DFT results

Within r2SCAN+U, Zn2CrO4 (I-42d, #122) is found to have a net spin moment of 0.00 Bohr magnetons per atom.
Within r2SCAN+U, AgVF7 (C2/m) is found to have a net spin moment of 0.00 Bohr magnetons per atom.
EuCO3 (R3m, #160) was studied in DFT (r2SCAN), where its net spin moment equals 1.40 Bohr magnetons per atom.
Sc2(SeO3)3 (P63/m, #176) was studied in r2SCAN+rVV10, where its net spin moment equals 0.00 Bohr magnetons per atom.
KFeH3 (P63/mmc, #194) was studied in DFT (PBE), where its net spin moment equals 0.36 Bohr magnetons per atom.
Within DFT (r2SCAN), Cs2CaNiBr6 (P-6m2, #187) is found to have a net spin moment of 0.00 Bohr magnetons per atom.
Within DFT (r2SCAN), BaCd2P2 (P63/mmc, #194) is found to have a net spin moment of 0.00 Bohr magnetons per atom.
Within r2SCAN+rVV10, CuAuI4 (P42/mcm, #132) is found to have a net spin moment of 0.00 Bohr magnetons per atom.
Within DFT (r2SCAN), Li2CuScO4 (I-4m2, #119) is found to have a net spin moment of 0.00 Bohr magnetons per atom.
Within DFT (PBE), Mn4RuPt3 (I4/mmm, #139) is found to have a net spin moment of 0.00 Bohr magnetons per atom.
Within r2SCANh, Sr2CaMoO6 (P21/c, #14) is found to have a net spin moment of 0.00 Bohr magnetons per atom.
Within DFT (r2SCAN), Ag3GeO4 (P-43n, #218) is found to have a net spin moment of 0.12 Bohr magnetons per atom.